Computed values

Crystal, Symmetry, Case, Functional, Remark, Lattice thermal conductivity κL at 300 K for a boundary mean free path of 20 nm [W/m-K], Lattice thermal conductivity κL at 300 K for a boundary mean free path of 100 nm [W/m-K], Lattice thermal conductivity κL at 300 K for a boundary mean free path of 1000 nm [W/m-K]
4H-SiC, P63mc, "Mn on C's site, 4H polytype, quasi-cubic (k) C site, charge +1, 2 unpaired electrons, Mn relaxed off the site, like an interstitial beside a vacancy, no free-carrier scattering, 1e20 defects/cm³, averaged over directions", r2SCAN + T-matrix and Boltzmann transport, this method missed its lab check on dopants that give free carriers; the defect's scattering is probably a little low; leaves out scattering by the defect's spin or reorientation, 21.8, 41.2, 70.5